trigonal Pb$_3$Cd$_3$Sb$_2$WO$_{14}$ (P321, No. 150), keeping the Pb$_3$Zn$_3$Sb$_2$WO$_{14}$ lattice by PBE -> theoretical direct gap E$_g$,dir 2.215 eV
trigonal Mo$_4$S$_5$SeTe$_2$ (P3m1, No. 156) by rev-vdW-DF2 -> mean atomic volume 19.8 Å³/atom
alpha-silicon nitride, (0001)-plane biaxial strain: -1% by PBEsol -> lattice strain Δd/d$_0$ of the (0001) planes 0.610 %
cubic gold(I) oxide (Pn-3m, No. 224) by PBEsol -> isotropic aggregate V$_P$ 3.034 km/s, shear sound speed (polycrystalline) 0.427 km/s, Debye temperature Θ$_D$ from the average sound velocity 56.44 K